Calculated properties

Q: What does r2SCAN+rVV10 give for Cu at the coincidence interface between Mo(110) and bilayer graphene (energetically preferred site, 1.12 nm² of interface per solute atom, supercell of 16:22 surface unit cells, rotated 6.2°, graphene strain -0.1% and -2.6%) (remark: an idealized interface, with no sites tried inside the graphene)?
A: The shortest Cu-Mo distance from the solute is 2.57 Å, the shortest Cu-C distance from the solute is 3.23 Å, the Bader partial charge of the Cu impurity atom is -0.37 e, the atomic magnetic moment of the Cu solute, Hirshfeld partitioning is 0.00 μ_B and the Voronoi volume of the Cu solute is 16.7 Å^3.